{"compound": "α-cristobalite SiO2(101) at a single-silanol coverage of 4.9 groups/nm²", "system": "etch step (*O)2SiF2 + PF3(g) → (*O)SiF3 + *OPF2 (PF3 breaking the Si-O back bond; once the site has reacted with 1 HF), periodic slab with a lateral area of 1.63 nm²", "method": "rev-vdW-DF2//r²SCAN+rVV10", "remark": "not checked against measurements", "adsorption energy before reaction (negative if bound) [eV]": -0.24, "reaction energy (from the separated reactants to the product) [eV]": 0.49, "reaction energy (from the separated reactants to the product, at the best site found) [eV]": 0.18}
{"compound": "Si(111) with one H on each top Si atom", "system": "etch step H(g) → H (on the site's own Si), with the surface's Si-Si (the named bond) parted, which frees SiH2(OH)2 (the first reaction of H• near the Si-Si back bond of (*Si)SiH(OH)2), lateral cell area of 1.15 nm²", "method": "rev-vdW-DF2//r²SCAN+rVV10", "remark": "not checked against measurements", "adsorption energy before reaction (negative if bound) [eV]": -0.06}